Calculated properties

According to r2SCAN+rVV10//rev-vdW-DF2, CH3 at Al-terminated TiAl(110) (γ phase) precovered by 17.5 F per nm² (simulation cell of 1.37 nm² in the surface plane) (remark: the same calculation in rev-vdW-DF2 missed its lab check on clean surfaces; the surface itself rearranges; the layer rearranges into a lower form than its reference; the layer has a lower arrangement that the search missed; the search may have missed a lower arrangement of the layer; may include a further rebuilding of the surface; the slab's lower magnetic state isn't used) has a ΔE_ads (negative for stable adsorption) of -2.49 eV and a ΔΔE_ads vs. clean surface (positive = weaker binding) of -0.80 eV. At the rev-vdW-DF2 level, Hf(HF)(NH)F3 on the Hf/N-terminated (100) surface of HfN shows a closest Hf(ads)–N(surf) contact of 2.08 Å, a shortest bond from adsorbate Hf to surface Hf of 3.07 Å, a closest F(ads)–Hf(surf) contact of 2.21 Å, a closest N(ads)–Hf(surf) contact of 2.20 Å, a maximum Hf–F bond distance in the adsorbate of 2.37 Å and a F-H bond length of the adsorbed species of 1.00 Å. According to binary-encounter-Bethe (BEB) theory on G0W0 levels//ωB97X-D3(BJ), gaseous RuCpCl(CO) (name: carbonylchloro(cyclopentadienyl)ruthenium) (remark: not checked against measurements) has a Maxwell-averaged electron ionisation rate coefficient ⟨σv⟩ at T_e = 2 eV of 1e-15 m³/s, a Maxwell-averaged electron ionisation rate coefficient ⟨σv⟩ at T_e = 3 eV of 6.9e-15 m³/s, a Maxwell-averaged electron ionisation rate coefficient ⟨σv⟩ at T_e = 5 eV of 3.8e-14 m³/s and a Maxwell-averaged electron ionisation rate coefficient ⟨σv⟩ at T_e = 10 eV of 1.8e-13 m³/s. At the DFT (LDA) level, rutile TiO2 with 1 In_Ti and 1 Li_i per 16-f.u. cell (lowest-energy configuration in the search, zero-stress geometry, symmetry P1, a ≤ b along the parent rutile axes) (remark: not checked against measurements; the rutile cell can't hold a distortion that may lower it) shows an a-axis lattice constant of 4.561 Å, a b-axis length of 4.630 Å, a cell length c of 2.934 Å, a cell volume divided by the number of formula units of 30.98 Å^3 and a largest cell-angle deviation Δθ_max from 90° of 0.1 °. According to DFT (r2SCAN), substitutional N on an O site near the amorphous Al2O3/amorphous InGaZnO4 interface (0.4 Å into the amorphous Al2O3 from interface 2, at a site bonded to 2 Al + 2 In, Fermi level at the VBM of amorphous InGaZnO4, against N2 molecules and O2 molecules) (remark: one site in one model; includes a wider rearrangement of the stack; not checked against measurements) has a formation energy, charge state +2 of 3.04 eV and a formation energy, charge state +1 of 4.17 eV. At the rev-vdW-DF2 level, CH3CH(CH3)N(ads) → CH3CH(CH2)N(ads) + H(ads) on CoSi2(110) with mixed Co/Si termination shows a transition-state C–H bond length for the bond being broken of 1.62 Å, a modulus of the imaginary harmonic frequency of the transition structure on a rigid slab of 822 1/cm, a net charge on the adsorbate at the saddle point (Bader partitioning) of -1.60 e and a zero-point vibrational energy correction to the forward reaction barrier of -0.15 eV. At the binary-encounter-Bethe (BEB) theory on G0W0 levels//ωB97X-D3(BJ) level, gaseous ReMe (name: methylrhenium) (remark: not checked against measurements) shows a Maxwell-averaged electron ionisation rate coefficient ⟨σv⟩ at T_e = 2 eV of 1.3e-15 m³/s, a Maxwell-averaged electron ionisation rate coefficient ⟨σv⟩ at T_e = 3 eV of 6.6e-15 m³/s, a Maxwell-averaged electron ionisation rate coefficient ⟨σv⟩ at T_e = 5 eV of 2.8e-14 m³/s and a Maxwell-averaged electron ionisation rate coefficient ⟨σv⟩ at T_e = 10 eV of 1.1e-13 m³/s. At the RPBE//rev-vdW-DF2 level, bond scission in adsorbed H2O2 to give 2 OH* on Mo(110) (remark: no saddle, as the path falls straight to the products; a reactant or product has no intact minimum) shows an E_a,app along the proposed path (gas-phase reactant as reference) of -0.37 eV. At the transition-state theory on RPBE with r2SCAN+rVV10's prefactor level, an isolated F adatom on the bare TaC(100) surface (remark: the same calculation in r2SCAN+rVV10 missed its lab check on barriers) shows a site-to-site jump frequency per path along the easiest direction at 25 °C of 7e-08 s⁻¹, a site-to-site jump frequency per path along the easiest direction at 100 °C of 0.00067 s⁻¹, a site-to-site jump frequency per path along the easiest direction at 250 °C of 24 s⁻¹ and a site-to-site jump frequency per path along the easiest direction at 400 °C of 7900 s⁻¹. According to DFT (r2SCAN), Ga on Hf's site near the interface of amorphous HfO2 on amorphous In3GaZn2O8 (1.2 Å into the amorphous HfO2 from interface 2, at a site bonded to 6 O, Fermi level at the VBM of amorphous In3GaZn2O8, against α-Ga and hcp Hf) (remark: one site in one model; not checked against measurements) has a formation energy, charge state +1 of 6.10 eV, a formation energy, charge state 0 of 7.05 eV and a formation energy, charge state -1 of 7.55 eV. At the DFT (r2SCAN) level, an O atom (bonded to 3 Ga; 2.91 Å from the defect) at an O vacancy (charge 0; the missing O was bonded to 3 Ga; nearest metals Ga at 1.5 Å, Ga at 1.6 Å, Ga at 2.8 Å, Ga at 3.1 Å and Ga at 3.7 Å) in amorphous Ga-Zn mixed oxide with a molar Ga-to-Zn ratio of 5:1 (remark: such values missed their lab check; a learned potential made the glass) shows a ¹⁷O quadrupolar coupling constant C_Q of 6.22 MHz and an electric field gradient asymmetry parameter of 0.27. At the ωB97M-V//ωB97X-D3(BJ) level, the exchange reaction ReF6(g) + BCl3(g) → ReClF5(g) + BCl2F(g) (remark: not checked against measurements; strong spin-orbit coupling is left out) shows an enthalpy of TS 1 of 2 at 298 K relative to the separated reactants, doublet surface of 78.7 kJ mol⁻¹. According to r2SCAN molecular dynamics, the recoil ejection of F from the surface of pristine Al(111) after an uptake of 7.3 F atoms nm⁻² (T = 0 K, cell area A = 0.83 nm², outward recoil ⊥ surface, outermost F bound to 1 surface Al) (remark: not checked against measurements) has an outward E_kin of F after escape (estimate for 8.233 eV recoil) of 0.07 eV and an outward E_kin of F after escape (estimate for 10.11 eV recoil) of 2.42 eV. According to DFT (r2SCAN), Ni_Zr in monoclinic zirconium oxide (spin magnetic moments of 2 and 1 μB in charge states -2 and -3, respectively) (remark: the carrier changes its orbital on the way; one vibration describes it poorly; one charge would lose its carrier to a band; from an extrapolated curve; such barriers missed their lab check, and real ones can be far lower) has a height of the crossing point above the initial-state minimum in the configuration coordinate diagram, electron capture at q = -2 of 0.57 eV and an E_b (Marcus), electron capture, q = -2 of 0.40 eV. According to r2SCAN+rVV10, the reaction Si-O + H2 → Si-H + H-O of one molecule with one Si-O bond in amorphous MgSiO3 (at one 1.56 Å bond picked for a low transition state, with the attacked Si bonded to 4 O, and the leaving O to 1 Si and 1 Mg at an angle of 144° to the bond) (remark: a learned potential made the glass) has a change in zero-point energy on forming the prereaction complex from the gas-phase molecule and the empty glass of 0.13 eV. At the RPBE on r2SCAN geometries level, Sc migration by the vacancy mechanism in TaSi2 (space group P6222) (on Ta's site, paired with a vacancy of Ta) (remark: not checked against measurements) shows a solute–vacancy binding enthalpy at 0 K (positive when the pair is bound) of 0.12 eV. According to r2SCAN with half a core hole, an O atom (neighbours In at 2.03 Å (which has 5 O), In at 2.04 Å (5 O), In at 2.16 Å (6 O); 3.88 Å from the defect) at an O vacancy (charge 0; the missing O was bonded to 1 In and 2 Ga; nearest metals In at 1.4 Å, Ga at 1.8 Å, Ga at 2.3 Å, In at 3.5 Å and In at 3.5 Å) in amorphous indium gallium zinc oxide with an atomic ratio of In:Ga:Zn = 3:1:1 (convolved with a 1 eV broadening function, energies calibrated on the observed peak of ZnO) (remark: not checked against measurements; a learned potential made the glass; it may ionize in a larger cell) has an O K-edge XANES peak height (absolute cross section, peak 1 of 3) of 0.89 Mb, an O K-edge absorption cross section at the 2nd of 3 peaks of 0.78 Mb and a σ_peak (O K-edge XAS, peak 3 of 3) of 0.85 Mb. According to DFT (PBEsol), the band of the symmetric Si-C stretch of CH3 bonded to Si (mixed with the Si-N stretch of N bonded to two C and Si; one mode per cell) at the reacting site after the step O-H* + SiMe2(NMe2)2 → O-SiMe2(NMe2)* + HNMe2 on α-cristobalite SiO2(101) slab bearing 4.9 single silanols (≡Si-OH) per square nanometer of surface (lateral cell size 1.6 nm²) (remark: not checked against measurements; the product may have lower forms; less sure, as it couples to atoms that were held; rough, from few k-points) has an in-plane IR intensity per cell (x + y) of 36 km/mol. At the hybrid DFT (HSE06) level, a Si dangling bond (backed by two C and one N) with an added O near the nitrided SiO2/4H-SiC(11-20) interface (0.7 Å into the 4H-SiC from interface 2) (remark: one site in one model; the site was built around H, so may be tight; a lower structure may be missing; not checked against measurements) shows a reaction energy ΔE for passivation with O2 molecules as the atom reservoir (ΔE < 0 if exothermic, E_F at midgap in 4H-SiC) of -2.78 eV and a passivation reaction energy (negative if exothermic) from H2O, releasing H2 (Fermi level at mid-gap of 4H-SiC) of -0.16 eV. According to RPBE//rev-vdW-DF2, the reaction Al(N(CH3)2)Cl2* → AlCl2* + N(CH3)2* on Al/Cu-terminated η2-CuAl(001) (axes b < c < a) has a reaction barrier measured from the adsorbed reactant of 1.22 eV and a transition-state energy relative to the gas-phase reactant of -0.28 eV. According to r2SCAN+rVV10, the band of the O-H stretch of OH bonded to three Y (2 modes per cell) at the reacting site before the step O-H* + MoO2Cl2 → O-MoO2Cl* + HCl on hydroxylated cubic bixbyite Y2O3(111) at a bridging OH coverage of 3.1 per nm² (lateral cell size 1.9 nm²) (remark: not checked against measurements) has an infrared intensity per cell for polarization perpendicular to the surface of 20 km/mol. At the HSE06 on r2SCAN geometries level, an O atom (bonded to 2 In and 2 Zn; 3.09 Å from the defect) at an O vacancy holding one H (charge -1; as H on metal; the missing O was bonded to 2 In and 2 Zn; nearest metals In at 1.9 Å, Zn at 2.1 Å, Zn at 2.1 Å, In at 2.2 Å and Zn at 3.5 Å) in amorphous In-Zn mixed oxide with a molar In-to-Zn ratio of 1:2 (remark: such values missed their lab check; a learned potential made the glass; it may ionize in a larger cell; metals trap two of the electrons, and in HSE06 such forms are almost never as stable as charge +1) shows a ¹⁷O quadrupolar coupling constant C_Q of -3.84 MHz. According to LAK on r2SCAN geometries, CdSe:Ga (wurtzite, P63mc) with Ga_Cd on 6.25% of the Cd sublattice, 1.1×10²¹ cm⁻³ (ordered neutral dopants, r2SCAN+rVV10 lattice parameters of the pristine host, spin-orbit coupling neglected) (remark: not checked against measurements) has a Fermi-surface spectral weight of the unfolded band of 54 %, a Ga character of the band at the Fermi surface of 25 % and a projection of the pristine host band onto the atom the dopant replaces, at the Fermi surface of 2.9 %. At the DFT (r2SCAN) level, Sc_Y in trigonal yttrium oxide fluoride shows a no. of unpaired e⁻ (charge 0) of 0.0, a no. of unpaired e⁻ (charge -1) of 1, a no. of unpaired e⁻ (charge -2) of 0.0 and a local magnetic moment on the Sc atom in charge state -1, within its PAW sphere of 0.29 μ_B.